- hafnon (hafnium silicate), vanadium-for-Si substitution: HSE06 hybrid DFT distance from the V atom to its nearest neighbour, O (charge +1) 1.67 Å, displacement of the V atom from the lattice site (charge +1) 0.00 Å, distance from the V atom to its nearest neighbour, O (charge 0) 1.74 Å, displacement of the V atom from the lattice site (charge 0) 0.00 Å, distance from the V atom to its nearest neighbour, O (charge -1) 1.82 Å, displacement of the V atom from the lattice site (charge -1) 0.00 Å